## Si adatom on bcc Mo(110), one per surface cell, A = 112 Å² per surface cell
r2SCAN results
mean length of the Mo–Si bonds joining the added atoms to the substrate: 2.60 Å